DFT results

## Pt<sub>2</sub>Sn<sub>3</sub> (space group P6<sub>3</sub>/mmc, #194), (0001) face, film thickness 19.5 Å
PBEsol results
density of states within about 0.2 eV of the Fermi energy: 0.400 states/eV per atom

## Sc2O3 (space group Pbcn)
PBE results
conduction-band effective mass: 1.47 m₀

## GeO<sub>8</sub>Ti<sub>3</sub> (space group Imm2, #44)
PBE results
remark: doubtful: it includes the strain energy of another functional's geometry
mixing energy relative to TiO<sub>2</sub> and GeO<sub>2</sub> in the I4/mmm structure: -2.951 meV atom⁻¹

## Nb<sub>2</sub>S<sub>5</sub>Se<sub>3</sub>W<sub>2</sub> (space group P3m1, #156)
GFN1-xTB (tight binding) results
density of states within about 0.4 eV of the Fermi energy: 0.527 states/eV per atom

## IrSi<sub>2</sub>Ti (space group P2<sub>1</sub>/m, #11), (010) face, film thickness 8.0 Å
PBEsol results
average nearest-neighbor distance: 2.410 Å
vertical distance between the film's topmost and bottommost nuclei: 6.385 Å
shortest nearest-neighbor distance: 2.315 Å

## GaAlSb2 (space group Cm), (010) surface, 11.0 Å film
PBEsol results
density of states within about 0.2 eV of the Fermi energy: 0.288 states/eV per atom

## Mo<sub>2</sub>SSe<sub>3</sub> (space group Pmn2<sub>1</sub>, #31), 2D sheet, 2-layer
LDA results
remark: doubtful
valence band maximum below the vacuum level: 5.6 eV

## PtSeSn (space group P2<sub>1</sub>3, #198), (001) face, film thickness 6.4 Å
PBE results
CBM depth below vacuum: 4.6 eV

## Ge<sub>6</sub>Si<sub>5</sub>Sn (space group Pm, #6), B-for-Si substitution (site 4 of 5), 1 of 10 replaced
MACE-MPA-0 (machine-learned potential) results
substitutional energy: 1.3 eV

## Al<sub>4</sub>As<sub>3</sub>In<sub>4</sub>PSb<sub>4</sub> (space group R3m, #160)
PBE results
density ρ: 4.614 g/cc
average nearest-neighbor distance: 2.557 Å
unit-cell parameter a: 8.753 Å
unit-cell parameter c: 21.32 Å
mean As–neighbor distance (4 nearest neighbors): 2.634 Å
mean P–neighbor distance (4 nearest neighbors): 2.572 Å

## Al<sub>4</sub>GaP<sub>5</sub> (space group Imm2, #44), (100) face, film thickness 5.8 Å
PBE results
CBM depth below vacuum: 5.1 eV

## Al2PAs (space group R3m), (11-20) surface, 6.0 Å film
revPBE+D3(BJ) results
valence band maximum below the vacuum level: 5.3 eV